First-principles data

According to SCAN, orthorhombic HfSn<sub>3</sub>O<sub>8</sub> (#65) (at 3 GPa) has a m<sub>h</sub>* (harmonic average over directions) of 0.979 m_e.
According to PBE, monoclinic GaAlSb<sub>2</sub> (#8) has a m<sub>h</sub>* (harmonic average over directions) of 0.083 m_e.
At the PBE+D3(BJ) level, orthorhombic Li<sub>3</sub>AgAuBr<sub>5</sub> (#44) (remark: doubtful) shows a m<sub>h</sub>* (harmonic average over directions) of 1.467 m_e.
At the GLLB-SC level, rhombohedral NaLiNb<sub>2</sub>O<sub>6</sub> (#146) shows a m<sub>h</sub>* (harmonic average over directions) of 3.676 m_e.